{"compound": "La5Co2Cu5", "space_group": "C2/m, monoclinic", "method": "r2SCAN meta-GGA", "EFG tensor eigenvalue V_zz for Co [×10²¹ V/m²]": -2.40, "EFG asymmetry (Co)": 0.96, "magnitude of C_Q(Co) [MHz]": 24.4, "highest pure quadrupole resonance frequency of cobalt [MHz]": 4.71}
{"compound": "LaScNiP2", "space_group": "P6_3mc, hexagonal", "method": "r2SCAN meta-GGA", "EFG tensor eigenvalue V_zz for La [×10²¹ V/m²]": -2.70, "EFG asymmetry (La)": 0.00, "magnitude of C_Q(La) [MHz]": 13.4, "highest pure quadrupole resonance frequency of lanthanum [MHz]": 2.88, "EFG tensor eigenvalue V_zz for Sc [×10²¹ V/m²]": 0.70, "EFG asymmetry (Sc)": 0.00}